Simulation summary

PBEsol predicts that substitutional indium on the silicon site (In_Si) in 3C-SiC [F-43m, No. 216] (1/16 substitution) has a lattice constant a of 4.402 Å, a mean distance from the doped site to its 4 nearest neighbours of 2.137 Å and a change in volume per atom of 2.980 %.
PBE gives orthorhombic HfSnGeSiO8 [Imm2, No. 44] (remark: doubtful: it includes the strain energy of another functional's geometry) a formation energy of -2.19 eV/atom.